PbSr2Ba2GeS8 (space group Pm, no. 6) was studied in M11, where its median of the optical transition energies equals 11.81 eV.

SnSO (space group P2_13, no. 198) was studied in HSE06+BSE, where its median of the optical transition energies equals 4.142 eV.

Within r²SCAN, LiNbO3-type TiMgO3 is found to have a median of the optical transition energies of 6.985 eV.

Within HSE06, delafossite CuLaO2 is found to have a median of the optical transition energies of 8.288 eV.

WMoZrO8 (space group Cm, no. 8) was studied in GW (G₀W₀@r2SCAN), where its median of the optical transition energies equals 8.531 eV.

Within MGGAC, B2AsP (space group P-4m2, no. 115) is found to have a median of the optical transition energies of 6.736 eV.

TeO2 (space group Pmc2_1, no. 26) was studied in LAK, where its median of the optical transition energies equals 7.135 eV.

Within HSE06, NbGaSrO5 (space group C2/c, no. 15) is found to have a median of the optical transition energies of 10.11 eV.

Within r²SCAN, BeAg2SiTe2Se2 (space group C2) is found to have a median of the optical transition energies of 4.734 eV and a mixing energy relative to BeAg2SiTe4 and BeAg2SiSe4 in the I-4 structure of 14.06 meV/atom.

Na2Te2AsPO10 (space group P1, no. 1) was studied in r²SCAN, where its median of the optical transition energies equals 8.586 eV and its mixing energy relative to NaTePO5 and NaTeAsO5 in the P-1 structure equals 4.213 meV/atom.

NbTa3Sc4O16 (space group C2, no. 5) was studied in HSE06, where its median of the optical transition energies equals 9.203 eV.

Within r²SCAN, Sn_{Si} in chalcopyrite ZnSiAs2 (1 out of 8) is found to have a median of the optical transition energies of 4.188 eV.

Zn8S2TeSe5 (space group Pm, no. 6) was studied in GW (G₀W₀@PBE), where its median of the optical transition energies equals 6.481 eV.

Within HSE06, Al3Ga3PAs5 (space group R3) is found to have a median of the optical transition energies of 5.161 eV.

Within mBJ, AgH4WNS4 (space group I-4, no. 82) is found to have a median of the optical transition energies of 5.236 eV.

IrBiSe (space group P213) was studied in LDA, where its median of the optical transition energies equals 2.471 eV.